{"formula": "Fe₃Ni₂", "sg": "Pmna", "case": "(100)-oriented surface, t_film = 8.0 Å", "xc": "LDA", "magnetic moment [μB/atom]": 1.77}
{"formula": "BCrO₄", "sg": "I4̄", "case": "(100)-oriented surface, t_film = 4.6 Å", "xc": "PBEsol+U", "magnetic moment [μB/atom]": 0.17}
{"formula": "BaMnP", "sg": "P4/nmm", "xc": "r2SCAN", "magnetic moment [μB/atom]": 0.60}
{"formula": "Au₅CoCu₂Sc₈", "sg": "I4/mmm", "xc": "N12", "magnetic moment [μB/atom]": 0.01}
{"formula": "Co2PtNi3Al6", "case": "(100) film, about 12 Å thick ({102} on the underlying tetragonal axes), with Cu for the outermost Co", "xc": "PBEsol", "magnetic moment [μB/atom]": 0.03}
{"formula": "RuTi₃Zn₂", "case": "(101) surface slab, parent-cubic {310} orientation, thickness of about 9 Å, with replacement of the outermost titanium by hafnium", "xc": "HSE12s", "magnetic moment [μB/atom]": 0.17}
{"formula": "Ag₂Cr₂MnS₆", "sg": "C2/m", "xc": "LDA", "magnetic moment [μB/atom]": 0.82}
{"formula": "Ce₅CoLaSn₂", "sg": "Amm2", "xc": "AM05+SOC", "magnetic moment [μB/atom]": 0.04}
{"formula": "Co₆Fe₆MnNi", "sg": "Amm2", "xc": "PBEsol", "magnetic moment [μB/atom]": 2.10}
{"formula": "MnRu₃", "sg": "Pmmn", "case": "(100)-oriented surface, t_film = 8.3 Å", "xc": "r2SCAN", "remark": "doubtful", "magnetic moment [μB/atom]": 0.44}
{"formula": "Co2PtNi4", "sg": "Imm2", "case": "(010) surface, 8.7 Å film", "xc": "AM05", "magnetic moment [μB/atom]": 0.95}
{"formula": "AsFeMn", "sg": "P6̄2m", "case": "(101̄0)-oriented surface, t_film = 5.4 Å", "xc": "PBEsol", "magnetic moment [μB/atom]": 1.71}
{"formula": "Fe₅Sn", "sg": "P3̄m1", "case": "(101̄0)-oriented surface, t_film = 10.6 Å", "xc": "PBEsol", "magnetic moment [μB/atom]": 1.97}
{"formula": "AlCu₂FeO₄", "sg": "P3̄m1", "xc": "HSE06", "magnetic moment [μB/atom]": 0.62}
{"formula": "Cu₄Ni₅", "sg": "I4/mmm", "case": "(001)-oriented surface, t_film = 3.5 Å", "xc": "PBEsol", "remark": "doubtful", "magnetic moment [μB/atom]": 0.33}
{"formula": "Ni₄O₅Zn", "case": "(001) surface slab, parent-cubic {110} orientation, thickness of about 7 Å, with replacement of the outermost nickel by cobalt", "xc": "PBEsol+U", "magnetic moment [μB/atom]": 0.99}